## CsKUBr6 in F-43m, no. 216, +1.5% biaxial strain in the (111) plane, other dimensions held
SevenNet-l3i5 (machine-learned potential) results
energy relative to the unstrained cell: 1.165 meV/atom
mean in-plane stress, positive in tension: 0.297 GPa

## TiSn2S3Se3 in R3, no. 146, +1% uniaxial strain along [11-20]
PET-OMat-S+D3(BJ) (machine-learned potential) results
energy relative to the unstrained cell: 0.626 meV/atom
uniaxial stress, positive in tension: 0.867 GPa

## LaAgIn5 in P4/mmm, no. 123, -2.25% biaxial strain in the (001) plane
DFT-r2SCAN results
energy relative to the unstrained cell: 5.212 meV/atom
mean in-plane stress, positive in tension: -1.612 GPa

## MoIrCo5Al in Amm2, no. 38, -1.5% biaxial strain in the (100) plane
DFT-r2SCAN results
energy relative to the unstrained cell: 9.262 meV/atom
mean in-plane stress, positive in tension: -8.442 GPa